Relaxed structures from a DFT study of these cases:
- the reaction Al* + F* + Hacnac(g) → Al(acnac)* + HF(g) (acnac = 4-iminopent-2-en-2-olate) at a top Al atom (originally bonded to 6 F) on α-AlF3(01-12) at its sixfold site
- the reaction Al(acnac)* + 2 F* → Al vacancy + AlF2(acnac)(g) (acnac = 4-iminopent-2-en-2-olate) at a top Al atom (originally bonded to 6 F) on α-AlF3(01-12) at its sixfold site
- the reaction Al* + 3 F* → Al vacancy + AlF3(g) at a top Al atom (originally bonded to 6 F) on α-AlF3(01-12) at its sixfold site
- the reaction Al* + 3 F* + Hacnac(g) → Al vacancy + AlF2(acnac)(g) + HF(g) (acnac = 4-iminopent-2-en-2-olate) at a top Al atom (originally bonded to 6 F) on α-AlF3(01-12) at its sixfold site
- the vacancy left by removing a top Al atom (originally bonded to 6 F) and 3 F on α-AlF3(01-12) at its sixfold site
- the etch reaction AlF3(s) + Hacnac(g) → AlF2(acnac)(g) + HF(g) (acnac = 4-iminopent-2-en-2-olate) of bulk AlF3 (R-3c)
- a top Al atom (originally bonded to 6 F) carrying 1 acnac (the surface has 1 F fewer; acnac = 4-iminopent-2-en-2-olate) on α-AlF3(01-12) at its sixfold site

They can include metastable forms and reference structures, such as a clean host or a free molecule. Learned potentials proposed many of the starting structures, and made any amorphous part.

A slab (Al48C5F143H8NO), relaxed in r2SCAN+rVV10 with the first 56 atoms held:
206
Lattice="13.872 0 0 0.5614 13.8607 0 0 0 30" pbc="T T F"
F 6.68 0.451 6
F 13.616 0.451 6.001
F 3.353 3.916 6
F 10.285 3.914 6.001
F 6.958 7.379 6.001
F 13.898 7.383 6
F 3.633 10.847 6
F 10.57 10.849 6
F 1.965 0.369 7.363
F 8.901 0.369 7.363
F 3.991 1.794 7.396
F 10.927 1.794 7.397
F 5.574 3.834 7.363
F 12.509 3.834 7.362
F 0.663 5.26 7.395
F 7.6 5.259 7.396
F 2.246 7.3 7.363
F 9.181 7.299 7.362
F 4.272 8.725 7.396
F 11.207 8.725 7.395
F 5.854 10.765 7.363
F 12.791 10.765 7.363
F 0.944 12.19 7.396
F 7.88 12.19 7.396
Al 0.153 0.141 7.579
Al 7.089 0.141 7.579
Al 3.762 3.606 7.579
Al 10.697 3.606 7.58
Al 0.434 7.072 7.579
Al 7.37 7.071 7.579
Al 4.042 10.536 7.579
Al 10.978 10.537 7.579
Al 3.605 0.18 7.966
Al 10.541 0.18 7.967
Al 0.277 3.646 7.966
Al 7.214 3.645 7.967
Al 3.886 7.111 7.966
Al 10.822 7.111 7.965
Al 0.559 10.576 7.966
Al 7.494 10.576 7.966
F 6.93 1.913 8.076
F 13.866 1.913 8.076
F 2.002 3.298 8.083
F 8.938 3.297 8.086
F 3.603 5.378 8.076
F 10.539 5.378 8.075
F 5.611 6.763 8.085
F 12.546 6.763 8.082
F 7.211 8.843 8.075
F 14.147 8.843 8.077
F 2.283 10.227 8.084
F 9.219 10.228 8.083
F 3.883 12.308 8.076
F 10.819 12.308 8.077
F 5.891 13.693 8.084
F 12.827 13.693 8.084
F 4.137 3.342 9.423
F 11.08 3.338 9.421
F 0.811 6.804 9.424
F 7.749 6.799 9.416
F 4.418 10.268 9.422
F 11.361 10.262 9.42
F 1.098 13.734 9.417
F 8.005 13.757 9.47
F 3.318 0.607 9.619
F 10.236 0.61 9.612
F 6.899 4.053 9.618
F 13.835 4.074 9.613
F 3.567 7.535 9.615
F 10.508 7.536 9.614
F 7.178 10.996 9.613
F 14.116 11 9.615
F 12.404 0.603 10.863
F 0.67 2.021 10.879
F 7.604 2.009 10.943
F 2.126 4.071 10.873
F 9.066 4.058 10.871
F 4.269 5.485 10.885
F 11.212 5.482 10.876
F 5.732 7.529 10.873
F 12.673 7.528 10.878
F 0.946 8.947 10.883
F 7.883 8.937 10.861
F 2.408 10.993 10.878
F 9.35 10.982 10.87
F 4.558 12.411 10.884
F 11.513 12.403 10.866
F 5.467 0.6 10.972
Al 0.276 0.278 11.131
Al 3.877 3.743 11.14
Al 10.815 3.739 11.136
Al 0.552 7.208 11.138
Al 7.486 7.204 11.129
Al 4.164 10.674 11.137
Al 11.099 10.672 11.133
Al 7.223 0.267 11.246
Al 10.692 0.274 11.339
Al 0.416 3.749 11.346
Al 4.021 7.213 11.349
Al 10.958 7.209 11.347
Al 0.695 10.678 11.348
Al 7.634 10.665 11.343
Al 3.746 0.282 11.36
Al 7.349 3.74 11.352
F 3.48 2.049 11.615
F 10.442 2.039 11.617
F 5.589 3.431 11.617
F 12.537 3.424 11.61
F 7.097 5.512 11.596
F 14.037 5.512 11.618
F 2.267 6.89 11.615
F 9.205 6.886 11.611
F 3.77 8.975 11.614
F 10.714 8.972 11.616
F 5.877 10.339 11.607
F 12.815 10.349 11.615
F 7.388 12.408 11.633
F 14.318 12.441 11.613
F 2.547 13.816 11.595
F 9.524 13.784 11.608
F 13.854 0.747 12.873
F 3.558 4.213 12.877
F 10.516 4.22 12.867
F 7.174 7.67 12.865
F 14.115 7.672 12.88
F 3.848 11.134 12.874
F 10.788 11.142 12.872
F 7.009 0.661 12.993
F 11.7 13.848 13.046
F 4.056 0.003 13.081
F 0.813 3.484 13.069
F 7.739 3.524 13.063
F 4.405 6.942 13.073
F 11.353 6.939 13.069
F 8.032 10.334 13.052
F 1.079 10.399 13.07
F 9.136 0.67 14.333
F 4.242 2.154 14.429
F 11.235 2.152 14.376
F 5.708 4.134 14.432
F 12.67 4.129 14.391
F 0.936 5.617 14.446
F 7.875 5.619 14.414
F 2.393 7.574 14.429
F 9.334 7.57 14.408
F 4.54 9.071 14.423
F 11.484 9.077 14.408
F 6.005 11.014 14.396
F 12.94 11.03 14.426
F 1.214 12.537 14.392
F 8.187 12.459 14.353
Al 0.375 0.414 14.52
F 2.111 0.633 14.507
Al 3.972 3.886 14.522
Al 10.928 3.892 14.514
Al 7.588 7.345 14.51
Al 0.651 7.356 14.527
Al 4.262 10.811 14.518
Al 11.195 10.816 14.518
Al 7.416 0.36 14.782
Al 3.905 0.389 14.92
Al 10.828 0.4 14.854
Al 0.548 3.866 14.903
Al 7.481 3.864 14.894
Al 4.16 7.327 14.913
Al 11.094 7.336 14.903
Al 0.835 10.798 14.905
Al 7.778 10.78 14.866
F 5.649 0.047 14.999
F 12.622 0.085 15.101
F 0.222 2.067 15.113
F 7.16 2.118 15.064
F 2.341 3.567 15.112
F 9.296 3.568 15.057
F 3.833 5.533 15.134
F 10.795 5.537 15.131
F 5.96 7.021 15.092
F 12.896 7.032 15.105
F 0.521 8.999 15.139
F 7.466 8.983 15.126
F 2.63 10.48 15.089
F 9.582 10.473 15.117
F 11.082 12.467 15.126
F 4.127 12.438 15.154
F 3.672 0.792 16.524
O 10.551 0.821 16.528
F 0.22 4.239 16.497
F 7.237 4.305 16.49
F 3.881 7.735 16.503
F 10.801 7.746 16.491
F 7.444 11.146 16.476
F 0.555 11.23 16.489
H 11.668 3.134 16.671
N 8.223 13.829 16.653
H 7.683 12.99 16.874
C 10.034 1.813 17.207
C 10.961 2.961 17.496
C 7.89 0.68 17.722
H 10.429 3.877 17.746
C 8.789 1.792 17.763
H 11.627 2.708 18.326
H 8.543 2.592 18.45
H 7.197 13.264 18.918
C 7.172 0.348 18.993
H 6.442 1.14 19.186
H 7.856 0.326 19.841

A slab (Al48C5F143H8NO), relaxed in r2SCAN+rVV10 with the first 56 atoms held:
206
Lattice="13.872 0 0 0.5614 13.8607 0 0 0 30" pbc="T T F"
F 6.68 0.451 6
F 13.616 0.451 6.001
F 3.353 3.916 6
F 10.285 3.914 6.001
F 6.958 7.379 6.001
F 13.898 7.383 6
F 3.633 10.847 6
F 10.57 10.849 6
F 1.965 0.369 7.363
F 8.901 0.369 7.363
F 3.991 1.794 7.396
F 10.927 1.794 7.397
F 5.574 3.834 7.363
F 12.509 3.834 7.362
F 0.663 5.26 7.395
F 7.6 5.259 7.396
F 2.246 7.3 7.363
F 9.181 7.299 7.362
F 4.272 8.725 7.396
F 11.207 8.725 7.395
F 5.854 10.765 7.363
F 12.791 10.765 7.363
F 0.944 12.19 7.396
F 7.88 12.19 7.396
Al 0.153 0.141 7.579
Al 7.089 0.141 7.579
Al 3.762 3.606 7.579
Al 10.697 3.606 7.58
Al 0.434 7.072 7.579
Al 7.37 7.071 7.579
Al 4.042 10.536 7.579
Al 10.978 10.537 7.579
Al 3.605 0.18 7.966
Al 10.541 0.18 7.967
Al 0.277 3.646 7.966
Al 7.214 3.645 7.967
Al 3.886 7.111 7.966
Al 10.822 7.111 7.965
Al 0.559 10.576 7.966
Al 7.494 10.576 7.966
F 6.93 1.913 8.076
F 13.866 1.913 8.076
F 2.002 3.298 8.083
F 8.938 3.297 8.086
F 3.603 5.378 8.076
F 10.539 5.378 8.075
F 5.611 6.763 8.085
F 12.546 6.763 8.082
F 7.211 8.843 8.075
F 14.147 8.843 8.077
F 2.283 10.227 8.084
F 9.219 10.228 8.083
F 3.883 12.308 8.076
F 10.819 12.308 8.077
F 5.891 13.693 8.084
F 12.827 13.693 8.084
F 4.142 3.339 9.418
F 0.817 6.803 9.42
F 7.746 6.81 9.426
F 4.421 10.27 9.423
F 11.357 10.265 9.416
F 1.097 13.727 9.42
F 8.027 13.733 9.422
F 11.052 3.365 9.471
F 3.292 0.604 9.615
F 10.221 0.597 9.612
F 6.925 4.074 9.619
F 13.848 4.071 9.614
F 3.572 7.539 9.614
F 10.505 7.515 9.617
F 7.177 11.001 9.614
F 14.114 11.002 9.614
F 5.458 0.6 10.879
F 12.395 0.581 10.872
F 0.688 2.007 10.869
F 7.607 2.016 10.882
F 2.137 4.066 10.869
F 4.277 5.487 10.879
F 5.734 7.537 10.879
F 12.674 7.527 10.861
F 0.946 8.947 10.878
F 7.879 8.953 10.885
F 2.408 10.994 10.875
F 9.341 10.999 10.877
F 4.555 12.412 10.882
F 11.491 12.401 10.866
F 9.075 4.066 10.964
F 11.213 5.475 10.964
Al 0.276 0.276 11.132
Al 7.211 0.28 11.136
Al 3.884 3.744 11.133
Al 0.55 7.202 11.133
Al 7.487 7.21 11.143
Al 4.159 10.674 11.138
Al 11.094 10.669 11.128
Al 3.744 0.283 11.348
Al 10.678 0.268 11.336
Al 0.426 3.738 11.349
Al 10.829 3.729 11.251
Al 4.022 7.214 11.349
Al 0.694 10.674 11.345
Al 7.628 10.68 11.349
Al 7.356 3.749 11.359
Al 10.959 7.209 11.35
F 3.494 2.044 11.615
F 10.43 2.005 11.625
F 5.595 3.421 11.593
F 12.568 3.384 11.607
F 7.091 5.517 11.615
F 14.046 5.505 11.616
F 2.269 6.891 11.611
F 9.201 6.9 11.622
F 3.771 8.978 11.616
F 10.702 8.981 11.591
F 5.874 10.356 11.616
F 12.813 10.351 11.611
F 7.375 12.442 11.614
F 14.323 12.437 11.617
F 2.553 13.812 11.615
F 9.484 13.8 11.609
F 6.91 0.742 12.877
F 13.834 0.745 12.869
F 3.589 4.212 12.871
F 7.172 7.684 12.879
F 14.115 7.68 12.868
F 3.846 11.141 12.878
F 10.784 11.123 12.873
F 10.606 4.086 12.995
F 4.139 0.005 13.067
F 0.855 3.456 13.058
F 7.676 3.471 13.076
F 4.408 6.948 13.072
F 11.372 7.037 13.061
F 1.091 10.405 13.067
F 8.011 10.41 13.074
F 11.619 13.798 13.053
F 11.259 2.065 14.341
F 2.126 0.647 14.399
F 4.283 2.142 14.404
F 12.731 4.11 14.388
F 0.973 5.618 14.395
F 7.871 5.629 14.429
F 2.395 7.591 14.42
F 9.322 7.634 14.43
F 4.538 9.084 14.423
F 5.996 11.043 14.436
F 12.941 11.046 14.388
F 1.238 12.543 14.416
F 8.152 12.545 14.408
Al 0.386 0.425 14.51
Al 7.301 0.421 14.527
F 9.057 0.626 14.467
Al 3.988 3.884 14.52
F 5.722 4.116 14.461
Al 0.654 7.346 14.511
Al 7.586 7.359 14.525
F 11.492 9.087 14.51
Al 4.252 10.818 14.526
Al 11.197 10.815 14.518
Al 10.831 0.396 14.848
Al 10.988 3.787 14.808
Al 3.885 0.405 14.901
Al 0.567 3.87 14.892
Al 7.501 3.863 14.914
Al 4.156 7.331 14.912
Al 11.088 7.312 14.89
Al 0.828 10.796 14.894
Al 7.762 10.801 14.91
F 9.236 3.484 15.019
F 10.719 5.573 14.954
F 5.675 0.072 15.097
F 12.635 0.055 15.086
F 7.148 2.049 15.144
F 0.255 2.055 15.148
F 2.37 3.538 15.085
F 3.838 5.534 15.123
F 5.955 7.035 15.101
F 12.908 7.008 15.096
F 0.515 8.999 15.122
F 7.44 9.009 15.141
F 2.625 10.494 15.112
F 9.566 10.503 15.094
F 4.119 12.464 15.13
F 11.081 12.456 15.145
F 3.586 0.817 16.486
O 10.572 0.89 16.511
F 0.381 4.304 16.497
F 7.227 4.275 16.506
F 10.835 7.606 16.518
F 3.863 7.744 16.498
F 0.503 11.22 16.478
F 7.502 11.231 16.499
N 11.34 3.836 16.711
H 11.326 4.841 16.875
H 12.678 12.674 17.431
C 11.365 0.809 17.551
C 11.812 3.285 17.804
C 11.954 1.903 18.12
C 12.119 13.305 18.129
H 11.145 12.837 18.285
H 12.003 5.241 18.701
C 12.286 4.206 18.891
H 13.377 4.154 18.922
H 12.514 1.712 19.027
H 12.665 13.329 19.07
H 11.906 3.896 19.864

A slab (Al48C5F143H8NO), relaxed in r2SCAN+rVV10 with the first 56 atoms held:
206
Lattice="13.872 0 0 0.5614 13.8607 0 0 0 30" pbc="T T F"
F 6.68 0.451 6
F 13.616 0.451 6.001
F 3.353 3.916 6
F 10.285 3.914 6.001
F 6.958 7.379 6.001
F 13.898 7.383 6
F 3.633 10.847 6
F 10.57 10.849 6
F 1.965 0.369 7.363
F 8.901 0.369 7.363
F 3.991 1.794 7.396
F 10.927 1.794 7.397
F 5.574 3.834 7.363
F 12.509 3.834 7.362
F 0.663 5.26 7.395
F 7.6 5.259 7.396
F 2.246 7.3 7.363
F 9.181 7.299 7.362
F 4.272 8.725 7.396
F 11.207 8.725 7.395
F 5.854 10.765 7.363
F 12.791 10.765 7.363
F 0.944 12.19 7.396
F 7.88 12.19 7.396
Al 0.153 0.141 7.579
Al 7.089 0.141 7.579
Al 3.762 3.606 7.579
Al 10.697 3.606 7.58
Al 0.434 7.072 7.579
Al 7.37 7.071 7.579
Al 4.042 10.536 7.579
Al 10.978 10.537 7.579
Al 3.605 0.18 7.966
Al 10.541 0.18 7.967
Al 0.277 3.646 7.966
Al 7.214 3.645 7.967
Al 3.886 7.111 7.966
Al 10.822 7.111 7.965
Al 0.559 10.576 7.966
Al 7.494 10.576 7.966
F 6.93 1.913 8.076
F 13.866 1.913 8.076
F 2.002 3.298 8.083
F 8.938 3.297 8.086
F 3.603 5.378 8.076
F 10.539 5.378 8.075
F 5.611 6.763 8.085
F 12.546 6.763 8.082
F 7.211 8.843 8.075
F 14.147 8.843 8.077
F 2.283 10.227 8.084
F 9.219 10.228 8.083
F 3.883 12.308 8.076
F 10.819 12.308 8.077
F 5.891 13.693 8.084
F 12.827 13.693 8.084
F 4.137 3.343 9.425
F 11.083 3.338 9.419
F 0.811 6.805 9.424
F 7.748 6.799 9.418
F 4.416 10.269 9.422
F 11.36 10.262 9.42
F 1.102 13.732 9.416
F 8.01 13.756 9.459
F 3.311 0.606 9.619
F 10.24 0.608 9.615
F 6.898 4.053 9.618
F 13.835 4.076 9.614
F 3.569 7.533 9.616
F 10.509 7.536 9.614
F 7.177 10.993 9.612
F 14.115 10.999 9.616
F 5.465 0.6 10.944
F 12.405 0.603 10.86
F 0.672 2.023 10.875
F 7.606 2.011 10.939
F 2.127 4.07 10.878
F 9.067 4.059 10.863
F 4.27 5.484 10.888
F 11.212 5.481 10.88
F 5.732 7.529 10.877
F 12.673 7.528 10.879
F 0.944 8.947 10.887
F 7.881 8.935 10.861
F 2.406 10.991 10.879
F 9.349 10.982 10.869
F 4.556 12.411 10.886
F 11.513 12.404 10.867
Al 0.278 0.28 11.126
Al 3.88 3.742 11.142
Al 10.815 3.737 11.13
Al 0.552 7.208 11.139
Al 7.486 7.204 11.133
Al 4.162 10.673 11.137
Al 11.097 10.674 11.133
Al 7.221 0.266 11.225
Al 0.415 3.749 11.347
Al 10.957 7.211 11.348
Al 0.692 10.679 11.349
Al 7.632 10.663 11.343
Al 3.75 0.282 11.359
Al 10.693 0.273 11.35
Al 7.352 3.742 11.354
Al 4.021 7.213 11.351
F 3.485 2.048 11.617
F 10.444 2.04 11.618
F 5.593 3.43 11.621
F 12.535 3.426 11.613
F 7.098 5.511 11.596
F 14.037 5.511 11.62
F 2.266 6.889 11.615
F 9.206 6.886 11.611
F 3.768 8.974 11.615
F 10.714 8.974 11.617
F 5.874 10.339 11.606
F 12.813 10.351 11.616
F 7.383 12.41 11.617
F 14.321 12.443 11.613
F 2.551 13.819 11.601
F 9.518 13.785 11.602
F 13.857 0.757 12.862
F 3.556 4.21 12.88
F 10.503 4.211 12.865
F 7.176 7.661 12.872
F 14.114 7.67 12.882
F 3.841 11.137 12.873
F 10.789 11.151 12.872
F 6.971 0.669 12.964
F 8.031 10.326 13.045
F 4.088 0.008 13.083
F 0.803 3.486 13.075
F 7.758 3.54 13.067
F 4.404 6.942 13.075
F 11.351 6.941 13.069
F 1.066 10.401 13.075
F 11.707 13.854 13.053
F 9.154 0.729 14.225
F 8.19 12.468 14.27
F 4.254 2.156 14.438
F 11.245 2.161 14.441
F 5.711 4.146 14.419
F 12.66 4.129 14.406
F 2.389 7.575 14.423
F 9.334 7.579 14.409
F 4.536 9.075 14.422
F 11.483 9.086 14.404
F 6.003 11.02 14.377
F 1.218 12.535 14.385
Al 0.38 0.409 14.501
F 2.119 0.63 14.486
Al 3.976 3.889 14.525
Al 10.914 3.899 14.507
F 0.929 5.617 14.468
F 7.878 5.625 14.458
Al 0.649 7.359 14.531
Al 7.586 7.358 14.523
Al 4.264 10.814 14.516
Al 11.186 10.826 14.519
F 12.929 11.047 14.452
Al 7.417 0.355 14.715
Al 3.919 0.389 14.92
Al 10.77 0.41 14.895
Al 0.544 3.862 14.91
Al 7.479 3.859 14.902
Al 4.157 7.331 14.915
Al 11.091 7.345 14.901
Al 0.834 10.801 14.909
Al 7.777 10.809 14.862
F 7.147 2.112 15.032
F 5.674 0.056 15.056
F 12.619 0.082 15.072
F 0.224 2.054 15.119
F 2.341 3.566 15.11
F 9.304 3.56 15.106
F 3.832 5.535 15.137
F 10.789 5.54 15.127
F 5.955 7.033 15.099
F 12.892 7.038 15.101
F 0.52 9.004 15.145
F 7.465 8.998 15.128
F 2.63 10.488 15.09
F 9.578 10.481 15.112
F 11.047 12.484 15.14
F 4.135 12.444 15.152
O 8.136 0.076 16.32
F 3.652 0.797 16.52
F 0.211 4.207 16.509
F 7.208 4.249 16.503
F 3.862 7.743 16.501
F 10.809 7.754 16.49
F 0.562 11.246 16.493
F 7.454 11.203 16.453
N 10.847 0.947 16.725
H 11.797 1.304 16.807
C 7.968 0.239 17.582
H 5.902 0.731 17.678
H 6.835 12.892 17.896
C 10.334 0.951 17.956
C 6.608 0.04 18.148
C 9.045 0.594 18.377
H 12.043 2.063 18.677
C 11.271 1.389 19.05
H 6.588 0.187 19.224
H 8.855 0.69 19.437
H 11.768 0.507 19.464
H 10.738 1.879 19.861

A slab (Al48C5F143H8NO), relaxed in r2SCAN+rVV10 with the first 56 atoms held:
206
Lattice="13.872 0 0 0.5614 13.8607 0 0 0 30" pbc="T T F"
F 6.68 0.451 6
F 13.616 0.451 6.001
F 3.353 3.916 6
F 10.285 3.914 6.001
F 6.958 7.379 6.001
F 13.898 7.383 6
F 3.633 10.847 6
F 10.57 10.849 6
F 1.965 0.369 7.363
F 8.901 0.369 7.363
F 3.991 1.794 7.396
F 10.927 1.794 7.397
F 5.574 3.834 7.363
F 12.509 3.834 7.362
F 0.663 5.26 7.395
F 7.6 5.259 7.396
F 2.246 7.3 7.363
F 9.181 7.299 7.362
F 4.272 8.725 7.396
F 11.207 8.725 7.395
F 5.854 10.765 7.363
F 12.791 10.765 7.363
F 0.944 12.19 7.396
F 7.88 12.19 7.396
Al 0.153 0.141 7.579
Al 7.089 0.141 7.579
Al 3.762 3.606 7.579
Al 10.697 3.606 7.58
Al 0.434 7.072 7.579
Al 7.37 7.071 7.579
Al 4.042 10.536 7.579
Al 10.978 10.537 7.579
Al 3.605 0.18 7.966
Al 10.541 0.18 7.967
Al 0.277 3.646 7.966
Al 7.214 3.645 7.967
Al 3.886 7.111 7.966
Al 10.822 7.111 7.965
Al 0.559 10.576 7.966
Al 7.494 10.576 7.966
F 6.93 1.913 8.076
F 13.866 1.913 8.076
F 2.002 3.298 8.083
F 8.938 3.297 8.086
F 3.603 5.378 8.076
F 10.539 5.378 8.075
F 5.611 6.763 8.085
F 12.546 6.763 8.082
F 7.211 8.843 8.075
F 14.147 8.843 8.077
F 2.283 10.227 8.084
F 9.219 10.228 8.083
F 3.883 12.308 8.076
F 10.819 12.308 8.077
F 5.891 13.693 8.084
F 12.827 13.693 8.084
F 4.137 3.342 9.425
F 11.083 3.338 9.42
F 0.811 6.805 9.424
F 7.748 6.8 9.418
F 4.416 10.269 9.422
F 11.361 10.262 9.42
F 1.102 13.732 9.416
F 8.01 13.756 9.459
F 3.312 0.606 9.619
F 10.241 0.607 9.615
F 6.898 4.053 9.618
F 13.835 4.076 9.614
F 3.568 7.534 9.615
F 10.509 7.535 9.614
F 7.177 10.993 9.612
F 14.115 10.999 9.616
F 5.465 0.6 10.945
F 12.406 0.603 10.861
F 0.672 2.023 10.874
F 7.606 2.011 10.94
F 2.127 4.07 10.878
F 9.067 4.059 10.865
F 4.27 5.484 10.888
F 11.211 5.48 10.881
F 5.732 7.529 10.876
F 12.672 7.527 10.879
F 0.944 8.947 10.887
F 7.881 8.935 10.861
F 2.406 10.992 10.88
F 9.349 10.982 10.868
F 4.557 12.411 10.886
F 11.513 12.404 10.867
Al 0.278 0.28 11.126
Al 3.88 3.742 11.142
Al 10.815 3.736 11.132
Al 0.551 7.208 11.139
Al 7.486 7.204 11.132
Al 4.162 10.673 11.138
Al 11.098 10.674 11.133
Al 7.221 0.266 11.225
Al 0.415 3.749 11.347
Al 10.957 7.21 11.347
Al 0.693 10.679 11.35
Al 7.632 10.663 11.342
Al 3.75 0.282 11.359
Al 10.694 0.273 11.352
Al 7.352 3.742 11.354
Al 4.021 7.213 11.351
F 3.485 2.048 11.617
F 10.444 2.039 11.619
F 5.593 3.431 11.621
F 12.536 3.425 11.612
F 7.098 5.511 11.596
F 14.037 5.511 11.619
F 2.266 6.89 11.615
F 9.205 6.886 11.611
F 3.768 8.974 11.615
F 10.714 8.974 11.617
F 5.874 10.339 11.606
F 12.814 10.351 11.616
F 7.383 12.41 11.617
F 14.321 12.443 11.613
F 2.551 13.818 11.601
F 9.518 13.784 11.602
F 13.857 0.757 12.862
F 3.556 4.21 12.88
F 10.503 4.207 12.868
F 7.175 7.66 12.871
F 14.113 7.67 12.882
F 3.843 11.137 12.874
F 10.789 11.151 12.87
F 6.971 0.668 12.965
F 8.029 10.327 13.046
F 4.087 0.009 13.084
F 0.803 3.485 13.075
F 7.757 3.541 13.067
F 4.403 6.942 13.074
F 11.352 6.938 13.068
F 1.068 10.4 13.075
F 11.707 13.856 13.054
F 9.154 0.728 14.229
F 8.189 12.468 14.275
F 4.253 2.157 14.439
F 5.709 4.146 14.418
F 12.659 4.127 14.404
F 2.388 7.575 14.424
F 9.334 7.577 14.401
F 4.536 9.075 14.42
F 11.487 9.085 14.397
F 6.004 11.02 14.387
F 12.93 11.048 14.45
F 1.219 12.536 14.385
Al 0.38 0.41 14.501
F 2.118 0.631 14.487
F 11.243 2.16 14.46
Al 3.975 3.89 14.525
Al 10.913 3.899 14.511
F 0.927 5.618 14.465
F 7.877 5.625 14.461
Al 0.647 7.36 14.531
Al 7.586 7.357 14.521
Al 4.264 10.814 14.517
Al 11.187 10.823 14.516
Al 7.415 0.357 14.715
Al 3.918 0.39 14.921
Al 10.768 0.407 14.903
Al 0.543 3.863 14.909
Al 7.477 3.859 14.903
Al 4.156 7.332 14.914
Al 11.09 7.345 14.899
Al 0.835 10.802 14.908
Al 7.78 10.807 14.863
F 7.144 2.112 15.031
F 5.673 0.056 15.057
F 12.62 0.081 15.072
F 0.224 2.055 15.119
F 2.34 3.567 15.11
F 9.301 3.563 15.108
F 3.831 5.536 15.137
F 10.79 5.541 15.131
F 5.954 7.033 15.098
F 12.891 7.039 15.106
F 0.52 9.005 15.145
F 7.466 8.996 15.127
F 2.63 10.487 15.091
F 9.58 10.475 15.106
F 11.046 12.479 15.138
F 4.134 12.444 15.152
O 8.133 0.082 16.322
F 3.652 0.797 16.521
F 0.212 4.211 16.507
F 7.204 4.247 16.504
F 3.864 7.745 16.5
F 10.801 7.762 16.485
F 0.561 11.247 16.492
F 7.468 11.198 16.456
N 10.843 0.917 16.737
H 11.79 1.279 16.826
C 7.971 0.194 17.587
H 5.915 0.723 17.695
H 6.815 12.873 17.879
C 10.346 0.853 17.976
C 6.608 0.01 18.151
C 9.061 0.489 18.394
H 11.79 2.2 18.824
H 12.099 0.493 19.135
C 11.311 1.247 19.063
H 6.591 0.133 19.23
H 8.879 0.533 19.457
H 10.828 1.334 20.032
